substitutional Sc at the Mo site 5.0 Å below the Si-terminated (112) surface of tetragonal MoSi2 by rev-vdW-DF2 (remark: this method missed its lab check on pure metals) → substitution energy (Sc taken from solid Sc, Mo returned to solid Mo) 1.27 eV
single O_Si defect 0.6 Å beneath the Si-terminated (111) surface of C54-TiSi2, axis convention a < b < c, O relaxes away from the substitutional site by RPBE on rescaled rev-vdW-DF2 geometries (remark: the same calculation in rev-vdW-DF2 missed its lab check on pure metals; the clean surface is partly reconstructed) → substitution energy (O taken from gaseous H2O minus H2, Si returned to solid Si) -0.09 eV, segregation energy (from the like site 4.4 Å deep, negative if this site is favored) -2.12 eV